Computed values

[r2SCAN with HSE06 band edges] barytocalcite BaCa(CO₃)₂, Tb_Ca (remark: 4f levels left out): trap level Et − Ev (+1/-1) = 4.94 eV, trap depth Ec − Et (+1/-1) = 1.78 eV, trap level Et − Ev (-1/-2) = 5.71 eV, trap depth Ec − Et (-1/-2) = 1.01 eV, trap level Et − Ev (-2/-3) = 5.99 eV, trap depth Ec − Et (-2/-3) = 0.73 eV
[r2SCAN meta-GGA] MgZrZn3 in Cmcm, (021) surface, ending in Zn (out of ZrZn) over Zr (out of ZrZn) and Zn: work function Φ = 4.37 eV
[r2SCAN+rVV10 with HSE06 band edges] orthorhombic Rb₂CuTaSe₄ in Fddd, #70, Cu_Ta: PL FWHM (300 K, hole capture, initial charge -2) = 0.29 eV
[r2SCAN+rVV10 with HSE06 band edges] tetragonal In₂TeSe₂ in I4₁md, #109, Hᵢ, Δμ at the growth limit of lowest defect ΔHf (remark: further charges may be stable): midgap formation energy = 1.47 eV
[r2SCAN with HSE06 band edges] kyanite-type Al₂GeO₅, Alᵢ, Δμ at the growth limit of lowest defect ΔHf (remark: further charges may be stable): midgap formation energy = 3.52 eV
[r2SCAN meta-GGA] cubic HfS₂ in Fd3̄m, #227, (100) face, terminated by HfS₂ over HfS₂: energy of filled surface states above the top of the valence band = 0.15 eV, direction-averaged surface stress (tensile positive) = 0.2 N/m
[r2SCAN meta-GGA] white tin (Sn): DOS(EF) (with SOC) = 0.44 per eV per atom
[HSE06 hybrid DFT] Ag4CdSi2S7 in Cc, Ag vacancy, site 4a at 0.22 0.3 0.08: trap level Et − Ev (+1/-1) = 0.26 eV, trap depth Ec − Et (+1/-1) = 2.12 eV
[r2SCAN with HSE06 band edges] SrTiO3 in P4mm, O vacancy, site 1b at 0.5 0.5 0.02 (remark: further charges may be stable; By its imaginary polar vibration the perfect crystal would distort at 0 K, and these numbers are for the undistorted form): trap level Et − Ev (+2/+1) = 3.35 eV, trap depth Ec − Et (+2/+1) = 0.00 eV, trap level Et − Ev (+1/0) = 3.36 eV, trap depth Ec − Et (+1/0) = 0.00 eV
[r2SCAN meta-GGA] tetragonal BeZnSi₂As₄ in I4̄, #82, self-trapped electron polaron (remark: no self-trapped carrier was found): energy gain of the trapped state over the delocalized state = 0.00 eV
[r2SCAN with HSE06 band edges] NaAlSiO4 in Pca21, Al on Na's site, site 4a at 0.02 0.05 0 (remark: further charges may be stable): PL FWHM (300 K, hole capture, initial charge +1) = 0.94 eV
[r2SCAN meta-GGA] sinoite (Si₂N₂O), F_O-Hᵢ pair: pair binding energy (F_O[+1] + Hᵢ[+1] → (F_O-Hᵢ)[+2], energy cost of separating the pair) = -0.91 eV, pair binding energy (F_O[-1] + Hᵢ[-1] → (F_O-Hᵢ)[-2], energy cost of separating the pair) = 0.18 eV
[HSE06 hybrid DFT] SrCu2O3 in Cmmm, (101) surface, ending in SrCu2O3 over SrCu2O3, from the bulk band edges: electron affinity χ = 1.81 eV
[r2SCAN+rVV10] YPS4 in C2/m: E_above_hull = 85 meV atom⁻¹, E_coh per atom = 4.52 eV/atom, density = 2.77 g/cm^3
[r2SCAN meta-GGA] monoclinic AgSO₃F in P2₁, #4, self-trapped electron polaron: energy gain of the trapped state over the delocalized state = 0.28 eV, Ec − Et = 1.79 eV, strain energy of the distorted lattice = 1.51 eV
[r2SCAN meta-GGA] BaMg2Si2 in I4/mmm, (101) surface, ending in Mg over Si: work function Φ = 3.77 eV
[HSE06 hybrid DFT] Ag2MgGeO4 in I-4, Nd on Ag's site, site 2c at 0 0.5 0.25 (remark: further charges may be stable; 4f levels left out): trap level Et − Ev (+2/+1) = 1.79 eV, trap depth Ec − Et (+2/+1) = 0.19 eV, trap level Et − Ev (+1/0) = 1.93 eV, trap depth Ec − Et (+1/0) = 0.05 eV
[r2SCAN with HSE06 band edges] scheelite-type CaSeO₄, Liᵢ (remark: further charges may be stable): ZPL energy for hole capture by the 0 charge state = 4.29 eV, relaxation energy for hole capture in charge state 0 = 2.08 eV, avg. phonon energy (h⁺ capture at q = 0) = 59 meV, lower bound on the Huang–Rhys factor S for hole capture in charge state 0 = 35.0, classical barrier for nonradiative hole capture in charge state 0 = 0.59 eV, PL peak position for radiative hole capture by the 0 charge state = 2.22 eV
[r2SCAN meta-GGA] Sr0.083Ca0.917Ta2O6 in Pnma, random alloy: cell volume per atom = 12.5 Å³/atom
[HSE06 hybrid DFT] orthorhombic MgSeO₃ in Pnma, #62, C_O, 8d site (0.18, 0.08, 0.36): trap level Et − Ev (+4/+2) = 1.61 eV, trap depth Ec − Et (+4/+2) = 4.00 eV, trap level Et − Ev (+2/+1) = 1.93 eV, trap depth Ec − Et (+2/+1) = 3.68 eV, trap level Et − Ev (-1/-2) = 2.88 eV, trap depth Ec − Et (-1/-2) = 2.74 eV
[r2SCAN with HSE06 band edges] cubic YSc₃O₆ in Ia3̄, #206, Hᵢ, Δμ at the growth limit of lowest defect ΔHf: defect formation energy ΔHD,q (q = +1, EF = EV) = -1.76 eV, defect formation energy ΔHD,q (q = -1, EF = EV) = 5.12 eV
[HSE06 hybrid DFT] monoclinic InGaZnO₄ in P2/m, #10, Sn_In-V_Ga pair, ordered arrangement of the alloy atoms (remark: v_Ga(-2) can rearrange into a lower defect; v_Ga can rearrange into a lower defect): pair binding energy (Sn_In[+1] + V_Ga[-2] → (Sn_In-V_Ga)[-1], energy cost of separating the pair) = 0.73 eV
[r2SCAN+rVV10] rhombohedral ordered Hg₀.₂Cd₀.₈Te in R3m, #160, (112̄0) face, terminated by HgCd₄Te₅ over HgCd₄Te₅, from the bulk band edges: VBM depth below vacuum = 5.35 eV
[r2SCAN with HSE06 band edges] orthorhombic YF₃, S_F, crystallographic site 4c, frac. coords. [0.48, 0.25, 0.91] (remark: further charges may be stable): trap level Et − Ev (+3/+2) = 2.72 eV, trap depth Ec − Et (+3/+2) = 7.53 eV, trap level Et − Ev (+2/+1) = 2.86 eV, trap depth Ec − Et (+2/+1) = 7.39 eV, trap level Et − Ev (+1/0) = 3.35 eV, trap depth Ec − Et (+1/0) = 6.90 eV